DFT results

substitutionally doped 2H-MoTe2 (P63/mmc, Nb on Mo, site fraction 12.5%, N_Nb = 1.6×10²¹ cm⁻³), bulk layered structure, periodically repeated neutral impurities, r2SCAN+rVV10 lattice of the pure host, spin-orbit coupling not included by HSE06 on r2SCAN+rVV10 geometries (remark: not checked against measurements; the sampled k-points may miss some valleys) => Fermi level below the valence band edge (undoped host with as many holes in jellium) 0.252 eV
F-43m InAs with [C_As] = 1.1×10²¹ cm⁻³ (6.25% of As sites), non-SOC calculation, ordered array of charge-neutral dopants, undoped r2SCAN+rVV10 cell parameters by HSE06 on r2SCAN geometries (remark: not checked against measurements) => Fermi level below the valence band edge 0.281 eV, Fermi level below the conduction band edge 0.481 eV
heavily thallium-doped germanium (Fd-3m, 3.12% of sites substituted, 1.4×10²¹ cm⁻³), periodic dopants in the neutral charge state, undoped r2SCAN lattice vectors, spin-orbit effects omitted, bottom of the conduction band taken at L by HSE06 on r2SCAN geometries (remark: not checked against measurements) => Fermi level below the valence band edge (undoped host with as many holes in jellium) 0.492 eV
F-43m SiGe containing 8.7×10²⁰ cm⁻³ of Al_Si defects (3.7% of Si sites), non-SOC calculation, ordered alloy host at its undoped r2SCAN lattice constants, periodic neutral impurity array by HSE06 on r2SCAN geometries (remark: not checked against measurements) => Fermi level below the valence band edge (undoped host with as many holes in rigid bands) 0.323 eV, density of states at the Fermi level (undoped host with as many holes in rigid bands) 4.3e+21 per eV per cm³
GaAs (F-43m) with Cd on 3.7% of the Ga sites (8.1×10²⁰ cm⁻³), periodic array of neutral dopants, at the undoped r2SCAN lattice, no spin-orbit coupling by LAK on r2SCAN geometries (remark: not checked against measurements) => Fermi level below the valence band edge (undoped host with as many holes in jellium) 0.246 eV
Al-substituted Si3Ge (P-4m2, 12.5% of the Ge sublattice, dopant concentration 1.5×10²¹ cm⁻³), non-SOC calculation, ordered alloy host at its undoped r2SCAN lattice constants, periodic neutral impurity array by HSE06 on r2SCAN geometries (remark: not checked against measurements) => Fermi level below the valence band edge 0.399 eV, Fermi level below the conduction band edge 1.228 eV
F-43m InAs containing 2.8×10²⁰ cm⁻³ of Si_As defects (1.56% of As sites), non-SOC calculation, ordered array of charge-neutral dopants, undoped r2SCAN+rVV10 cell parameters by TASK on r2SCAN geometries (remark: not checked against measurements) => Fermi level below the valence band edge (undoped host with as many holes in jellium) 0.119 eV
Si (Fd-3m) with In on 1.56% of the Si sites (7.7×10²⁰ cm⁻³), periodic array of neutral dopants, at the undoped r2SCAN lattice, no spin-orbit coupling by r²SCAN (remark: not checked against measurements) => Fermi level below the valence band edge 0.231 eV, Fermi level below the conduction band edge 0.864 eV